Computed values

trigonal Pt2AuSn6(10-10) [P-31m], 11.5 Å slab by r²SCAN → mean distance to the nearest neighbour 2.632 Å, distance between the film's outermost nuclei 9.523 Å, shortest distance between two atoms 2.592 Å
monoclinic Sr2Ag2In(1 0 0) [C2/c], 5.1 Å slab by r²SCAN → mean distance to the nearest neighbour 2.969 Å, distance between the film's outermost nuclei 3.210 Å, shortest distance between two atoms 2.885 Å
hexagonal MnFe2Co(11-20) [P-6m2], 4.9 Å slab by GGA-PBEsol → mean distance to the nearest neighbour 2.318 Å, distance between the film's outermost nuclei 4.479 Å, shortest distance between two atoms 2.279 Å
hexagonal ScAgSn(11-20) [P-6m2], 7.0 Å slab by r²SCAN → mean distance to the nearest neighbour 2.860 Å, distance between the film's outermost nuclei 4.986 Å, shortest distance between two atoms 2.752 Å
hexagonal CoNi(11-20) [P-6m2], 3.7 Å slab by GGA-PBEsol → mean distance to the nearest neighbour 2.322 Å, distance between the film's outermost nuclei 2.323 Å, shortest distance between two atoms 2.248 Å
tetragonal BaCuBi(1 1 0) [I41md], 6.6 Å slab by r²SCAN → mean distance to the nearest neighbour 2.807 Å, distance between the film's outermost nuclei 5.126 Å, shortest distance between two atoms 2.562 Å
cubic ErTl(1 1 0) [Pm-3m], 5.3 Å slab by GGA-PBEsol → mean distance to the nearest neighbour 3.261 Å, distance between the film's outermost nuclei 2.814 Å, shortest distance between two atoms 3.261 Å
CrN2 [P-6m2], (11-20) surface, 6.7 Å film by r²SCAN (remark: doubtful) → mean distance to the nearest neighbour 1.509 Å, distance between the film's outermost nuclei 5.470 Å, shortest distance between two atoms 1.237 Å